Calculated properties

Formula & Space group & Case & Theory & Remark & Result \\
\hline
HgMgTe$_{2}$ & #122 & at 2 GPa & HSE06 & without LO-TO splitting & top optical phonon 274 cm⁻¹ \\
InGa2AlP4 & Amm2 & - & HSE06 & - & calculated smallest direct gap 2.149 eV \\